DFT results

[RPBE + Boltzmann transport with electron-phonon scattering] B2 LuIr [Pm-3m, #221] (remark: the same calculation in r2SCAN missed its lab check; may not be converged): phonon-limited electrical resistivity at 295 K = 3.77 uOhm cm, electron mean free path λ at 295 K, from the ρλ product and the phonon-limited resistivity = 48.9 nm
[scalar-relativistic r2SCAN] He + Y system (two neutral atoms in free space), lowest-energy electronic solution found, interaction potential in units of the bare nucleus–nucleus Coulomb energy (remark: not checked against measurements): screening function of the repulsive pair potential at 1.3 Å = 0.00847, screening function of the repulsive pair potential at 1.4 Å = 0.00612, screening function of the repulsive pair potential at 1.5 Å = 0.00440, screening function of the repulsive pair potential at 1.6 Å = 0.00316, screening function of the repulsive pair potential at 1.8 Å = 0.00169, screening function of the repulsive pair potential at 2 Å = 0.00102
[HSE06 on r2SCAN geometries] low-density a-InGaZnO4 (ρ = 5.24 g/cm³), Ga atom (bonded to 4 O at 1.79 to 1.90 Å) (the lower in coupling of 2 such), melt-quench model no. 3, without defects (remark: such values missed their lab check; a learned potential made the glass; the sign means little, as η is near 1): ⁷¹Ga C_Q = 14.6 MHz
[rev-vdW-DF2] isolated Co atom on H–Si(111) with one H bonded to every outermost Si atom (remark: the same calculation in r2SCAN+rVV10 missed its lab check on barriers; the adatom is metastable, as it's lower once it enters or rearranges the surface; it may sink or react before it hops; it lies within the top layers, so is no ordinary adatom): lowest hopping diffusion barrier = 1.005 eV
[ωB97M-V/SMD//B3LYP-D4] the aqueous cleavage of the Si-C bond of Si(OSiH3)3-CH3 (a cluster model of a low-k organosilicate) by acid hydrolysis with H3O⁺, 3 further explicit waters, etchant at 1 mol/L, direct path with no adduct (remark: this method missed its lab check; probably too high, as the hydronium must stay beside the bond): complexation free energy at 25 °C (reactant complex minus separated reactants) = 42.4 kJ/mol, Gibbs energy of the transition state relative to the separated reactants (Si-O forms, Si-C breaks and 3 H transfers, 25 °C) = 200.7 kJ/mol, Gibbs energy ΔG of the post-reactive complex relative to the reactants at infinite separation (25 °C) = -38.9 kJ/mol
[LAK] La_Zr defect in an MIM stack of orthorhombic Hf0.5Zr0.5O2 between TiN(111) electrodes with an excess of 5.6 O/nm², 2.9 Å from the outermost electrode plane at interface 2, site bonded to 6 O, 6.3×10¹³ cm⁻² (remark: one site in one model): Bader charge transfer from defect to electrode, in electrons gained by the electrode = -0.39, net Bader charge of the La atom = 2.15 e
[PBEsol (partly with r2SCAN force constants) + T-matrix and Boltzmann transport] wurtzite GaN [P63mc], Y on Ga's site, neutral, 1e20 defects/cm³, averaged over directions (remark: the same calculation in r2SCAN missed its lab check; from a small supercell, whose images affect the defect strongly): phonon thermal conductivity at room temperature with the defect's mass mismatch but unchanged force constants = 202 W/mK, lattice thermal conductivity at room temperature with defect scattering from force-constant changes only = 128 W/mK
[r2SCAN ΔSCF] ordered Hf0.5Zr0.5O2 [Pc, #7], C-C pair (CO–CO), polar orthorhombic phase, Hf and Zr in alternate (001) planes, charge -2, on the O site with 2 Hf at 2.12 to 2.24 Å and 2 Zr at 2.15 to 2.26 Å and the O site with 2 Zr at 2.03 to 2.16 Å and 1 Hf at 2.13 Å, atom: C with 1 C at 1.52 Å, 3 Zr at 2.16 to 2.74 Å and 1 Hf at 2.24 Å, part of the defect (remark: such values missed their lab check): ΔE_B(C 1s) relative to C_O (q = -2) = 1.79 eV, initial-state contribution to the C 1s core-level shift relative to substitutional C on the O site in charge state -2 = 1.82 eV, C 1s XPS shift due to final-state effects (referenced to carbon substituting for oxygen in the -2 charge state) = -0.03 eV